First-principles data

Calculations on the gas-phase dissociative electron attachment e⁻ + TaCl4(dmp) → TaCl3(dmp)⁻ + Cl (dmp: 3-dimethylaminopropyl) with r2SCAN-D4//ωB97X-D3(BJ) (remark: not checked against measurements) yield a thermochemical threshold energy at 0 K of 2.90 eV. With PBE0-D3(BJ)//ωB97X-D3(BJ), we obtain for the gas-phase dissociative ionization e⁻ + Zr(NCO)(OMe)3 → Zr(OMe)3⁺ + NCO + 2 e⁻ (remark: not checked against measurements) a thermochemical threshold energy at 0 K of 11.05 eV. With r2SCAN-D4//ωB97X-D3(BJ), we obtain for the gas-phase DEA reaction SiFBr3 + e⁻ → SiFBr2 + Br⁻ (remark: not checked against measurements) a thermochemical threshold energy at 0 K of 0.51 eV. Calculations on the gas-phase dissociative ionization e⁻ + ZrCl2(NEtMe) → ZrCl2 + NEtMe⁺ (rearranged) + 2 e⁻ with r2SCAN-D4//ωB97X-D3(BJ) (remark: not checked against measurements) yield a thermochemical threshold energy at 0 K of 9.31 eV. With B2GP-PLYP-D3(BJ)//ωB97X-D3(BJ), we obtain for the gas-phase dissociative electron attachment e⁻ + AsHPh → AsH⁻ + Ph (remark: not checked against measurements) a thermochemical threshold energy at 0 K of 2.10 eV. With r2SCAN-D4//ωB97X-D3(BJ), we obtain for the reaction ZrF(OH)(g) + e⁻ → Zr(OH)⁺(g) + F⁻(g) + e⁻ (remark: not checked against measurements; a ground state's spin is unsure) a thermochemical threshold energy at 0 K of 9.58 eV. With PBE0-D3(BJ)//ωB97X-D3(BJ), we obtain for the gas-phase dissociative ionization e⁻ + SiMe3(CH2tBu) → SiMe3 + CH2tBu⁺ (rearranged) + 2 e⁻ (remark: not checked against measurements) a thermochemical threshold energy at 0 K of 10.00 eV. With r2SCAN-D4//ωB97X-D3(BJ), we obtain for the gas-phase dissociative electron attachment e⁻ + FeCl2(CO)2 → FeCl2(CO)⁻ + CO (remark: not checked against measurements) a thermochemical threshold energy at 0 K of -2.01 eV. Calculations on TaF5⁻ formation by DEA to TaF5(py) with loss of pyridine in the gas phase (py: pyridine) with PBE0-D3(BJ)//ωB97X-D3(BJ) (remark: not checked against measurements) yield a thermochemical threshold energy at 0 K of 0.29 eV. With B2GP-PLYP-D3(BJ)//ωB97X-D3(BJ), we obtain for dissociative electron attachment to gas-phase BH(AsH3) giving B(AsH3)⁻ (a weakly bound complex of fragments) + H (remark: not checked against measurements; a ground state's spin is unsure; a species has a lower, rearranged form; the neutral has a lower form) a thermochemical threshold energy at 0 K of 2.74 eV. Calculations on the SnI3 + Cl⁺ + 2e⁻ channel in the electron ionization of gas-phase SnClI3 with r2SCAN-D4//ωB97X-D3(BJ) (remark: not checked against measurements) yield a thermochemical threshold energy at 0 K of 16.32 eV. Calculations on the gas-phase dissociative electron attachment e⁻ + WF5Cl → WF4Cl + F⁻ with B2GP-PLYP-D3(BJ)//ωB97X-D3(BJ) (remark: not checked against measurements) yield a thermochemical threshold energy at 0 K of 1.35 eV.